{"compound": "AlN (aluminium nitride)", "space_group": "P63mc, no. 186", "system": "ordered alloy with beryllium at a site fraction x = 1/8 on the aluminum sublattice, wurtzite structure, neutral Al7BeN8 cell of symmetry P3m1, in tension along [0001], other stresses relaxed", "method": "RPBE", "remark": "not checked against measurements; the cell distorts with no load, and only one orientation of that was followed; earlier instabilities weren't tested", "engineering tensile strain at peak stress [%]": 16.1, "Δσ_ideal/σ_ideal(pure host) [%]": -20.1}
{"compound": "reactant complex of the gas-phase abstraction Pt(MeCp)(CH3)3 + Br → Pt(MeCp)(CH2)(CH3)2 + HBr", "system": "doublet", "method": "PBE0-D3(BJ)//ωB97X-D3(BJ)", "remark": "not checked against measurements", "H − H(separated reactants) at 298 K [kJ/mol]": -84.0}
{"compound": "Mo (molybdenum)", "space_group": "Im-3m, no. 229", "system": "ordered alloy with selenium at a site fraction x = 1/16 on the molybdenum sublattice, neutral Mo15Se cell of symmetry Pm-3m, in tension along [100], other stresses relaxed", "method": "r2SCAN", "volume change at 13.3% tensile strain [%]": 4.5, "volume change at 15% tensile strain [%]": 4.7, "volume change at 17.5% tensile strain [%]": 4.1}
{"compound": "Ir (iridium)", "space_group": "Fm-3m, no. 225", "system": "germanium atoms randomly occupying iridium lattice sites, 2.9 per 100 lattice sites, atoms at rest, averaged over directions", "method": "LDA + Kubo-Greenwood on PBEsol geometries", "residual resistivity ρ0 [μΩ·cm]": 12.2, "specific residual resistivity of the defects ρ0/c [μΩ cm per % of sites]": 4.2}
{"compound": "adsorbate-free β-Si3N4(0001)", "system": "O atom (in C12H9Co2O6; bonded to C, and to Si of the surface; O-C 1.32 Å, O-surface Si 1.69 Å; one of 2 alike) of reacted dicobalt hexacarbonyl tert-butylacetylene (split into C12H9Co2O6 (on N and Si) and H (on N)), coverage 0.67 per nm²", "method": "r2SCAN on r2SCAN+rVV10 geometries", "remark": "the surface is metastable, as it has a lower form; other products may be lower", "ground-state Bader charge of O [e]": -1.39, "net Bader charge of the core-ionized oxygen atom, core-hole charge included [e]": -0.82, "core-hole-induced increase in the adsorbate's Bader electron count (overestimates CT)": 0.30, "peak-to-peak variation of the initial-state oxygen 1s shift among like atoms [eV]": 0.39}
{"compound": "c-boron monoarsenide", "system": "substitutional titanium on the boron site, charge -1, 2 unpaired electrons, Ti relaxed off the site, like an interstitial beside a vacancy", "method": "PBEsol (partly with r2SCAN force constants) + T-matrix", "remark": "not checked against measurements; leaves out scattering by the defect's spin or reorientation; from a small supercell, whose images affect the defect strongly; sensitive to a small gap between the defect's levels", "lowest phonon scattering resonance frequency (sharp or broad) from phase-shift analysis [THz]": 3.0}
{"compound": "non-crystalline In–Ga–Zn oxide with [In]:[Ga]:[Zn] = 3:2:1", "system": "O atom (bonded to 1 In, 2 Ga and 1 Zn at 1.85 to 2.21 Å), defect-free, quenched sample 6", "method": "LAK on r2SCAN geometries", "remark": "such values missed their lab check; a learned potential made the glass", "nuclear quadrupole coupling constant C_Q of ¹⁷O [MHz]": 2.58}
{"compound": "monoclinic gallia", "system": "oxygen divacancy (v_{O}–v_{O}), charge +1, spin 1/2, on the O site with 3 Ga at a mean 1.91 Å and the O site with 3 Ga at a mean 1.87 Å, about C1 symmetry, nucleus: O with 4 Ga at 1.91 to 2.08 Å, 4.23 Å from the atom with the most spin", "method": "PBEsol on HSE06 geometries", "remark": "this charge is never the stable one", "isotropic part of the ¹⁷O hyperfine tensor [MHz]": -44.2, "electron–nuclear dipolar coupling constant T for ¹⁷O (A∥ = A_iso + 2T) [MHz]": -3.49, "e²qQ/h for ¹⁷O [MHz]": -2.54, "∫(ρ↑ − ρ↓) dV over the atom's Voronoi cell [electrons]": 0.030}
{"compound": "α-aluminium oxide", "space_group": "R-3c, no. 167", "system": "ruthenium interstitial defect, charge -1, spin 1/2, about C1 symmetry, nucleus: Al with 4 O at 1.78 to 2.00 Å and 1 Ru at 2.28 Å, 2.28 Å from the atom with the most spin", "method": "DD-PBE0 on HSE06 geometries", "remark": "this charge is never the stable one; the isotropic part lacks core polarization", "a_iso(²⁷Al) [MHz]": -22.1, "b(²⁷Al) = (A∥ − A_iso)/2 [MHz]": 1.16}
{"compound": "sliding parallel H-WTe2 bilayer (initial stacking AbA BcB, final stacking AbA CaC)", "system": "sites lettered from the bottom, anions in capitals", "method": "LDA", "remark": "not checked against measurements", "fixed lattice constant (a = a_monolayer) [Å]": 3.475, "change in the electrostatic potential jump, upper minus lower vacuum [mV]": 133.0, "switchable 2D polarisation (half the magnitude of the change in vertical dipole per unit area) [pC/m]": 0.589, "E_barrier for interlayer sliding [meV per unit cell]": 24.72, "area-normalised energy barrier to interlayer sliding [meV/Å^2]": 2.365, "maximum interfacial shear stress between the sliding layers [MPa]": 605}
{"compound": "(101)-oriented alpha-cristobalite SiO2 with 4.9 Q3 Si-OH surface sites per nm²", "system": "band of the C-C stretch of CH3 bonded to C (one mode per cell) at the reacting site after the step O-MoCl4* + BEt3 → O-MoEtCl3* + BEt2Cl (earlier: MoCl5 binds at O-H and loses Cl as HCl), 1.6 nm² cell", "method": "PBEsol", "remark": "not checked against measurements; the product may have lower forms", "out-of-plane IR intensity per cell [km/mol]": 0.5}
{"compound": "MgO", "space_group": "Fm-3m", "system": "Tc on Mg's site, charge +1, spin 1, about D4h symmetry, nucleus: O with 6 Mg at 2.07 to 2.12 Å, 4.69 Å from the atom with the most spin, mean of 16 alike", "method": "DD-PBE0 on HSE06 geometries", "isotropic part of the ¹⁷O hyperfine tensor [MHz]": -0.20, "electron–nuclear dipolar coupling constant T for ¹⁷O (A∥ = A_iso + 2T) [MHz]": -0.15, "e²qQ/h for ¹⁷O [MHz]": -0.10, "∫(ρ↑ − ρ↓) dV over the atom's Voronoi cell [electrons]": 0.001}
{"compound": "*CH3OH → *CH3O + *H on C2H5*-precovered Ru(10-15), 5.9 C2H5* nm⁻²", "system": "1.35 nm² cell", "method": "r2SCAN+rVV10//rev-vdW-DF2", "remark": "the same calculation in rev-vdW-DF2 missed its lab check on clean surfaces' barriers; the layer has a lower arrangement that the search missed; the search may have missed a lower arrangement of the layer", "activation energy from the adsorbed reactant [eV]": 0.68, "ΔEa,app (covered − clean), with gas-phase reference states [eV]": 0.71}
{"compound": "HCl-mediated Al–Sb bond scission in the AlSb model cluster Al(OH)2(H2O)-SbH2 in water", "system": "3 further explicit waters, etchant at 1 mol/L, its parts already together, a path on which the metal first binds the new group", "method": "B3LYP-D4/C-PCM", "remark": "this method missed its lab check; the metal has fewer neighbors than in many solids, so may react far more easily than its film; the metal may hold too few waters; ωB97M-V's barriers on metals are below measured ones", "free energy rise between the two structures that determine the ωB97M-V barrier (25 °C) [kJ/mol]": 37.9}
{"compound": "4H-carborundum", "system": "substitutional potassium on the carbon site, 4H polytype, hexagonal (h) C site, charge +1, 2 unpaired electrons, no free-carrier scattering, 1e20 defects/cm³, averaged over directions", "method": "HSE06 (partly with r2SCAN force constants) + T-matrix and Boltzmann transport", "remark": "the same calculation in r2SCAN missed its lab check on dopants that give free carriers; the defect's scattering is probably a little low; leaves out scattering by the defect's spin or reorientation; from a small supercell, whose images affect the defect strongly", "κL at 200 K [W/(m K)]": 290, "κL at 400 K [W/(m K)]": 135, "κL at 600 K [W/(m K)]": 93.7}
{"compound": "a bilayer of GaSe-type GaInS2 (S-Ga-In-S from the bottom) on PtSe2 in AbC BccB stacking", "system": "sites lettered from the bottom, anions in capitals, strained to a common lattice", "method": "rev-vdW-DF2", "remark": "not checked against measurements; sensitive to the choice of valence shells", "energy relative to AbC AbbA stacking [meV per unit cell]": 13.38, "van der Waals gap (distance between facing atomic planes) [Å]": 3.103}
{"compound": "aqueous cleavage of the Zn-O bond of Zn(OH)(H2O)2-OZn(OH)(H2O)2 (a cluster model of an oxide of In, Ga, Zn or Sn, such as IGZO or ITO) by NH2OH (by its O)", "system": "3 further explicit waters, etchant at 1 mol/L, a path on which the metal first binds the new group", "method": "LC-ωPBE-D3(BJ)/SMD//B3LYP-D4", "remark": "this method missed its lab check; the change with temperature is unreliable; the metal has fewer neighbors than in many solids, so may react far more easily than its film; the metal may hold too few waters; ωB97M-V's barriers on metals are below measured ones; forms with a further bridge, which can be much lower, were left out", "base-10 logarithm of the per-bond Eyring rate in s⁻¹ at 80 °C and an etchant concentration of 1 mol L⁻¹": 7.7}
{"compound": "hydroxylated monoclinic HfO2(-111) slab carrying 2.3 bridging and 2.3 terminal OH groups per square nanometer", "system": "band of the skeletal bend at Mo bonded to Cl and four O (mixed with the skeletal bend at Hf bonded to seven O; one mode per cell) at the reacting site after the step O-H* + MoO2Cl2 → O-MoO2Cl* + HCl, 1.3 nm² cell", "method": "rev-vdW-DF2", "remark": "not checked against measurements; the product may have lower forms; less sure, as it couples to atoms that were held", "out-of-plane IR intensity per cell [km/mol]": 0.2}
{"compound": "gas-phase DEA to WOCl4(py) forming WOCl3(py)⁻ + Cl", "system": "py: pyridine", "method": "PBE0-D3(BJ)//ωB97X-D3(BJ)", "remark": "not checked against measurements", "minimum energy thermochemically required for the reaction at 0 K [eV]": 0.45}
{"compound": "ordered Hf0.5Zr0.5O2", "space_group": "Pc, no. 7", "system": "substitutional yttrium on the hafnium site, polar orthorhombic phase, Hf and Zr in alternate (001) planes, charge +1, spin 1, about C1 symmetry, nucleus: Y with 7 O at 2.15 to 2.40 Å, part of the defect, 4.63 Å from the atom with the most spin", "method": "DD-PBE0 on HSE06 geometries", "remark": "a lower, rearranged state exists; the defect's images may have set the spin's place; the isotropic part lacks core polarization", "⁸⁹Y isotropic hyperfine coupling constant [MHz]": -1.27, "⁸⁹Y uniaxial hyperfine constant (A∥ − a_iso)/2 [MHz]": -0.53}
{"compound": "dissociation of WF6* into WF5* and F* on the Si-terminated (112) surface of tetragonal WSi2 precovered with 14.5 Si/nm²", "system": "1.24 nm² cell", "method": "harmonic transition-state theory on rev-vdW-DF2", "remark": "this method missed its lab check on clean surfaces' barriers; the search may have missed a lower arrangement of the layer; the saddle is mainly another motion than the bond's breaking; may be too fast, as any rise to the separated fragments isn't counted", "base-10 logarithm of the reactive sticking coefficient at 300 °C": -1.1}
{"compound": "gas-phase reaction between Ga(C2H5)3 and atomic F yielding Ga(CH3CH)(C2H5)2 and HF by abstraction", "method": "r2SCAN-D4//ωB97X-D3(BJ)", "remark": "the same calculation in ωB97M-V missed its lab check on activation energies; the saddle lies below the separated products", "Δ‡H at 298 K (doublet PES, referenced to separated reactants) [kJ/mol]": -217.4}
{"compound": "adsorbate-free Si0.75Ge0.25(001)-2×1", "system": "band of the antisymmetric P-H stretch of PH2 bonded to Si (one mode per cell) at the reacting site after the step PH3(g) → PH2* + H* (at the two atoms of one dimer (bare Si and bare Si)), 2.4 nm² cell", "method": "r2SCAN+rVV10", "remark": "not checked against measurements; the product may have lower forms", "out-of-plane IR intensity per cell [km/mol]": 3.1}
{"compound": "Al (aluminium)", "space_group": "Fm-3m, no. 225", "system": "antimony atoms randomly occupying aluminum lattice sites, 2.9 per 100 lattice sites", "method": "PBEsol", "density ρ [g/cm3]": 2.98, "volume change relative to the perfect crystal with the same number of lattice sites (uncertainty at least 0.5 percentage points) [%]": 2.2}
{"compound": "ZnTe", "space_group": "F-43m", "system": "Al on Zn's site next to a vacancy of Zn, charge -1, Cs symmetry, local vibrational mode: the highest of 3, mainly a stretch of Te-Al", "method": "RPBE at r2SCAN's lattice", "harmonic frequency calculated in the 64-atom host supercell with one k-point [cm^-1]": 327}
{"compound": "non-crystalline In–Ga–Zn oxide with [In]:[Ga]:[Zn] = 2:1:1", "system": "O atom (bonded to 2 In and 2 Ga; 2.31 Å from the defect) at interstitial H (charge +1; as a hydroxyl; nearest metals In at 2.5 Å, In at 2.5 Å, Ga at 2.5 Å, Ga at 2.5 Å and In at 2.9 Å)", "method": "LAK on r2SCAN geometries", "remark": "such values missed their lab check; a learned potential made the glass", "nuclear quadrupole coupling constant C_Q of ¹⁷O [MHz]": -3.02}
{"compound": "amorphous InGaZnO4 with 6.9 OH per nm²", "system": "band of the Si-O stretch of O bonded to Ga and Si (one mode per cell) at the reacting site after the step O-SiH2(NEt2)* + H2O → O-SiH2(OH)* + HNEt2 (earlier: SiH2(NEt2)2 binds at O-H and loses NEt2 as HNEt2), 1.2 nm² cell", "method": "PBEsol", "remark": "not checked against measurements; one small patch, and a learned potential made the glass; the product may have lower forms", "out-of-plane IR intensity per cell [km/mol]": 6.3}
{"compound": "the reaction iPr-amd* → CH3CH(CH3)NCCH3* + CH3CH(CH3)N* on Co/Si-terminated CoSi2(110)", "system": "iPr-amd: N,N'-diisopropylacetamidinate", "method": "rev-vdW-DF2", "remark": "this method missed its lab check", "activation energy from the adsorbed reactant [eV]": 0.70}
{"compound": "Ta2O5 (amorphous, 4.7 surface OH per nm²)", "system": "Si atom (bonded to N and 3 C) of intact adsorbed SiMe3(NMe2), coverage 0.79 per nm²", "method": "r2SCAN+rVV10", "remark": "one small patch, and a learned potential made the glass; the surface is metastable, as it has a lower form; at best metastable, as a reacted form is lower", "interatomic distance between bonded Si and N atoms [Å]": 1.81, "min. Si-C bond distance [Å]": 1.86, "d_max(Si–C) [Å]": 1.88, "vertical offset Δz from the highest non-H atom of the pre-adsorption surface [Å]": -0.4}
{"compound": "aqueous cleavage of the Si-C bond of SiF3-CH2F (a cluster model of a low-k film, as made or after a plasma) by acid hydrolysis with H3O⁺", "system": "3 further explicit waters, etchant at 1 mol/L, associative path", "method": "ωB97M-V/C-PCM//B3LYP-D4", "remark": "this method missed its lab check; the change with temperature is unreliable; probably too high, as the hydronium must stay beside the bond", "base-10 logarithm of the per-bond Eyring rate in s⁻¹ at 80 °C and an etchant concentration of 1 mol L⁻¹": -16.6, "base-10 logarithm of the per-bond Eyring rate in s⁻¹ at 160 °C and an etchant concentration of 1 mol L⁻¹": -13.2}
{"compound": "gaseous Mo(C2H5)I3", "method": "ωB97M-V//ωB97X-D3(BJ)", "multiplicity of the electronic ground state": 3}
{"compound": "an α-In2Se3-type monolayer of Al2SeTe2 (Te-Al-Se-Al-Te from the bottom)", "system": "relaxed from a polar start, fourfold metal below and sixfold above", "method": "r2SCAN", "remark": "not checked against measurements", "calculated band gap Eg [eV]": 1.49}